First-principles data

Sr2CuF6 (P21) by r²SCAN -> net magnetic moment μ 0.00 μ_B/atom
O3-VLiO2 by GGA-PBE -> net magnetic moment μ 0.00 μ_B/atom
CrMnO4 (P21/c) by HSE -> net magnetic moment μ 0.83 μ_B/atom [measured: Mn0.5Cr0.5O2 (alloy, orthorhombically distorted rutile, CaCl2 type, Pnnm): saturation moment per atom = 0.107 μB]
PbTl2Na2 (P41212) by r²SCAN -> net magnetic moment μ 0.00 μ_B/atom
NiS3 (Pnnm) by r2SCAN+rVV10 -> net magnetic moment μ 0.25 μ_B/atom
K3FeO4 (C2/c) by r2SCAN+U -> net magnetic moment μ 0.00 μ_B/atom
AgAuTe2Se2 (P2/c) by r²SCAN -> net magnetic moment μ 0.00 μ_B/atom
PdFeKF6 (P42/mmc) by r2SCAN+U -> net magnetic moment μ 0.00 μ_B/atom
MnFeCo2P4 (Pmc21) by r²SCAN -> net magnetic moment μ 0.17 μ_B/atom
MoBr3 (C2/m) by rev-vdW-DF2 -> net magnetic moment μ 0.00 μ_B/atom
Na2CaTiO4 (Pmn21) by r2SCAN+U -> net magnetic moment μ 0.00 μ_B/atom
NaYTe2 (I41/amd) by r2SCAN+rVV10 -> net magnetic moment μ 0.00 μ_B/atom
MnK3S4 (I-43m) by r²SCAN -> net magnetic moment μ 0.00 μ_B/atom
FeBaON (Cmce) by r²SCAN -> net magnetic moment μ 0.00 μ_B/atom
WNbKO6 (Cm) by r²SCAN -> net magnetic moment μ 0.00 μ_B/atom
Yb4NaO4F (I4/m) by r²SCAN -> net magnetic moment μ 0.00 μ_B/atom